Simulation summary

the gas-phase dissociative electron attachment e⁻ + SnH3(NHtBu) → SnH3⁻ + NHtBu was studied in B2GP-PLYP-D3(BJ)//ωB97X-D3(BJ) (remark: not checked against measurements), where its thermochemical threshold energy at 0 K equals 1.10 eV.
Ce-substituted ZrO2 with the tetragonal P42/nmc structure and an Ce cation fraction of 25% (fully relaxed, single Zr24Ce8O64 SQS) was studied in r2SCAN+rVV10 (remark: this method missed its lab check), where its mean static permittivity (at fixed strain) equals 44.3, its lowest principal static permittivity (at fixed strain) equals 23.6, its middle principal static permittivity (at fixed strain) equals 51.0 and its highest principal static permittivity (at fixed strain) equals 58.3.
Within r2SCAN+rVV10, the reaction Si-H + H2O → Si-OH + H2 of one molecule with one Si-H bond in a-SiCN:H with 39 at.% H (modeled as Si36N22C28H54) (at one 1.48 Å bond picked for a low product, with the attacked Si bonded to 2 H, 1 N and 1 C, and the leaving H to 1 Si) (remark: this method missed its lab check on reaction energies; the glass is a bond-switching model) is found to have a free energy of reaction (each gas at 1 bar, with the by-product removed to the gas, 25 °C) of -1.28 eV, a free energy of reaction (each gas at 1 bar, with the by-product removed to the gas, 400 °C) of -1.14 eV and a free energy of reaction (each gas at 1 bar, with the by-product removed to the gas, 900 °C) of -0.98 eV.
Within scalar-relativistic LDA, the isolated neutral Ca–Zn diatomic system (vs. Ecm, classical scattering on the repulsive part of V(r), lowest state found) (remark: not checked against measurements) is found to have a momentum-transfer cross section (at 100 eV) of 3.43 Å², a momentum-transfer cross section (at 300 eV) of 1.99 Å², a momentum-transfer cross section (at 1000 eV) of 1.03 Å² and a momentum-transfer cross section (at 3000 eV) of 0.517 Å².
Within optB88-vdW//rev-vdW-DF2, an adlayer of MeCp on Hf/N-terminated HfN(100) (in-plane cell area 1.03 nm²) (remark: not checked against measurements) is found to have a mean formation energy per adsorbate (1.0 per nm², against CH4(g) and H2(g)) of 4.37 eV and a mean formation energy per adsorbate (1.9 per nm², against CH4(g) and H2(g)) of 4.29 eV.
Slip along [001] on the (110) plane of rhodium aluminide (RhAl) (space group Pm-3m) (biaxially compressed by 2% in the plane) was studied in r2SCAN, where its slip vector length equals 2.919 Å.
the surface reaction MoCl5(ads) + SiI3(ads) → MoCl4(ads) + SiClI3(ads) on Si-terminated tetragonal MoSi2(112) was studied in rev-vdW-DF2 (remark: this method puts whole depositions too far uphill; an adsorbate has partly split), where its reaction energy (each species adsorbed separately) equals -0.16 eV.
Within r2SCAN-D4//ωB97X-D3(BJ), the gas-phase dissociative ionization e⁻ + Ti(NEtMe)2 → Ti(NEtMe) + NEtMe⁺ (rearranged) + 2 e⁻ (remark: not checked against measurements; a ground state's spin is unsure) is found to have a thermochemical threshold energy at 0 K of 8.86 eV.
An O atom (bonded to 3 In at 2.05 to 2.18 Å) in low-density amorphous InGaZnO4 (5.24 g/cm³) (quenched sample no. 3, free of defects) was studied in r2SCAN (remark: such values missed their lab check; a learned potential made the glass), where its quadrupole coupling C_Q of ¹⁷O equals 3.02 MHz and its field-gradient asymmetry η equals 0.81.
Within PBEsol (partly with r2SCAN force constants) + T-matrix and Boltzmann transport, B on Sn's site in rutile SnO2 (space group P42/mnm) (charge -1, B relaxed off the site, like an interstitial beside a vacancy, no free-carrier scattering, averaged over directions) (remark: the same calculation in r2SCAN missed its lab check on dopants that give free carriers; the defect's scattering is probably a little low) is found to have a threshold defect concentration (lowering the lattice thermal conductivity at 300 K by 10%) of 1.2e+19 cm⁻³ and a threshold defect concentration (lowering the lattice thermal conductivity at 300 K by 50%) of 1.7e+20 cm⁻³.
An ordered monolayer of the thiol C18H38S (R-SH → RS* + H*, R = octadecyl, H* on a surface anion) on bare wurtzite ZnO(10-10) (2.98 molecules/nm², 1 per cell) was studied in r2SCAN+rVV10 on rev-vdW-DF2 geometries (remark: this kind of calculation missed its lab check; such changes were mostly too negative), where its change in work function on coating (the step in the vacuum level, with no band bending) equals -1.13 eV.
An O atom (bonded to 3 In and 1 Zn; 3.13 Å from the defect) at interstitial H (charge +1; as a hydroxyl; nearest metals In at 2.6 Å, In at 2.6 Å, In at 3.0 Å, In at 3.1 Å and In at 3.2 Å) in non-crystalline In–Ga–Zn oxide with [In]:[Ga]:[Zn] = 10:1:1 was studied in LAK on r2SCAN geometries (remark: such values missed their lab check; a learned potential made the glass; includes a lasting rearrangement of the glass), where its quadrupole coupling C_Q of ¹⁷O equals 2.07 MHz.
acetone adsorbed on Co(0001), with a full layer of H in fcc hollows (coverage 1.19 per nm², intact) was studied in vdW-DF2 (remark: not checked against measurements; at best metastable, as a reacted form is lower in r2SCAN+rVV10), where its adsorption energy (negative if bound) equals -0.34 eV.
Within r2SCAN, an O atom (bonded to 2 Ga and 1 Zn; 2.81 Å from the defect) at an O vacancy holding one H (charge -1; as H on metal; the missing O was bonded to 3 Ga; nearest metals Ga at 1.8 Å, Ga at 2.4 Å, Ga at 2.5 Å, Ga at 2.6 Å and Zn at 3.0 Å) in amorphous GaZnO_x (Ga/Zn = 2/1) (remark: such values missed their lab check; a learned potential made the glass; metals trap two of the electrons, and in HSE06 such forms are almost never as stable as charge +1) is found to have a quadrupole coupling C_Q of ¹⁷O of 5.44 MHz and a field-gradient asymmetry η of 0.67.
the nucleophilic cleavage of the Si–Si bond by HO2⁻(aq) (O–O intact) in the silicon model cluster Si(SiH3)(OH)2-SiH3 (3 extra explicit H2O, [etchant] = 1 M, associative alternative to the lowest pathway found) was studied in LC-ωPBE-D3(BJ)/SMD//B3LYP-D4 (remark: this method missed its lab check), where its Gibbs energy barrier at 25 °C (largest rise from the reactants or any minimum reached first) equals 47.2 kJ/mol.
Within LDA, the antipolar Pbca phase of Hf0.5Zr0.5O2 with 6.25% of the cations replaced by Ga, another 6.25% by Sc and 3.12% of the O atoms removed for charge compensation (fully relaxed, single Hf14Zr14Ga2Sc2O62 SQS) (remark: not checked against measurements) is found to have a shortest edge of the pseudocubic cell of 4.977 Å, a middle edge of the pseudocubic cell of 5.009 Å and a longest edge of the pseudocubic cell of 5.143 Å.